DFT results

- hexagonal MoZnN2 (P63mc), carriers: both: HSE06 electron mass in HSE06, in the lightest direction 0.33 mₑ, electron mass in HSE06, in the heaviest direction 0.93 mₑ, density-of-states mass of the electrons in HSE06 1.58 mₑ, assured density-of-states mass of the electrons in HSE06 1.58 mₑ, complexity factor of the electrons in HSE06 4.5, assured complexity factor of the electrons in HSE06 4.5
- hexagonal AuYO2 (P63/mmc), carriers: electrons: a calculation of masses (PBEsol's bands fitted to HSE06's, with spin-orbit coupling) electron mass in HSE06, in the lightest direction 0.34 mₑ, electron mass in HSE06, in the heaviest direction 0.91 mₑ, density-of-states mass of the electrons in HSE06 1.04 mₑ, assured density-of-states mass of the electrons in HSE06 1.04 mₑ, complexity factor of the electrons in HSE06 3.8, assured complexity factor of the electrons in HSE06 3.8
- rhombohedral CaNaI3 (R3c), carriers: electrons: a calculation of masses (PBEsol's bands fitted to HSE06's, with spin-orbit coupling) electron mass in HSE06, in the lightest direction 0.37 mₑ, electron mass in HSE06, in the heaviest direction 0.40 mₑ, density-of-states mass of the electrons in HSE06 0.40 mₑ, assured density-of-states mass of the electrons in HSE06 0.30 mₑ, complexity factor of the electrons in HSE06 1.1, assured complexity factor of the electrons in HSE06 1.0